Simulation summary

We ran DFT-PBEsol on a (110)-oriented tetragonal intermetallic Co4Zn surface (I4/m) (11.8 Å thick film) and found that its density of states within about 0.2 eV of the Fermi energy is 1.203 states/eV per atom, its spin polarisation near the Fermi level is -71.32 % and its maximum atom-resolved spin moment is 1.855 μ_B.
When monoclinic zinc zirconium fluoride (Zn2ZrF8) (C2/m) is calculated with SCAN+rVV10 (remark: doubtful: it includes the strain energy of another functional's geometry), the formation enthalpy is -3.19 eV/atom.
When Cd incorporated on the Zn sublattice in tetragonal intermetallic Mg2ScZn (P4mm) (1/8 substitution) is calculated with DFT (LDA), the density of states within about 0.4 eV of the Fermi energy is 0.686 states/eV per atom.
We ran PET-MAD-S 1.6 (machine-learned potential) on the (001) surface of PdAu2In6 (Immm) (20.6 Å film) and found that its surface energy σ is 0.71 J/m².